Crystal  Symmetry  Case  Theory  Result
PRhF6  #148  -  SevenNet-0 (machine-learned potential)  volume per atom 13 Å³/atom
PtPbF6  R-3  -  HSE06  m_e* 0.86 m_0
SrBa2PbTeSe3  #6  -  LDA  volume per atom 33 Å³/atom
Ti4Mg3  #191  -  HSE06  volume per atom 18 Å³/atom
Sc3Co2Sn  #123  -  PBEsol  DOS within ~0.4 eV of E_F 0.603 states/eV per atom; spin polarization near E_F 4.62 %; ω_max(Γ) of the simulation cell 281.9 1/cm; largest atomic spin magnetic moment 0.257 μB
SrVO2  C2/m  -  r²SCAN  magnetization M 0.0 μB per atom
Ti2O  Cmcm  -  LDA  volume per atom 11 Å³/atom
MgZn3O4  P3m1  +2.25% uniaxial strain along [0001], other dimensions held  r²SCAN  mean nearest-neighbour distance 1.987 angstrom; shortest center-to-vertex distance in the Mg coordination polyhedron 1.974 angstrom; maximum first-shell Mg–neighbour separation r_max 1.997 angstrom